Within PBEsol, the Mo-Pd compound MoPd₃ in I4/mmm is found to have a volume of 14.5 Å³/atom.

TaNbMo2C2 in P3m1 was studied in PET-OMat-S (machine-learned potential), where its volume equals 13.3 Å³/atom.

Within r2SCAN+SOC, the Sc-Pt compound Sc₃Pt₂ in P3̄m1 is found to have a formation energy of -1.17 eV/atom.

When MgWO4 (P2/c) is measured, the formation enthalpy is -345.2 kcal/mol, or -2.495 eV/atom (298 K). wolframite-type MgWO4 in P2/c was studied in PBEsol, where its formation energy equals -2.50 eV/atom.

Within PBEsol, Pt2SnGeO2 in Pc (1 + 1 superlattice) is found to have an electron effective mass of 0.28 m_e.

HfVS4 in P-3m1 was studied in LDA, where its magnetic moment equals 0.17 μB/atom.

Within MACE-MPA-0 (machine-learned potential), ordered TiTa₀.₅Nb₀.₅ in Pmm2 (1/1 SL) is found to have a volume of 17.6 Å³/atom.

Within r2SCAN, AuCu₂Fe₂NiPt₂ in P4̄m2 (2/2 SL) is found to have a volume of 13.4 Å³/atom.

gadolinium dysprosium hydride (GdDyH₆) in P6̄m2 (1/1 SL) was studied in MACE-MPA-0 (machine-learned potential), where its elastic Debye temperature equals 464.9 K.

Within PBEsol, the Nb-Mo-Ru-Co compound NbMoRu₂Co₂ in P6̄m2 (1/1 SL) (remark: doubtful: the average over energy may be far from the value at the Fermi level itself, and can even change the other way) is found to have a density of states within about 0.4 eV of the Fermi level of 0.694 states/eV per atom.

Within PBEsol, the Zr-Pd-Cu-In compound ZrPdCuIn in P4₂/mmc is found to have a volume of 16.8 Å³/atom.

the V-Mo compound VMo₂ in P3̄m1 was studied in r2SCAN, where its formation energy equals -0.12 eV/atom.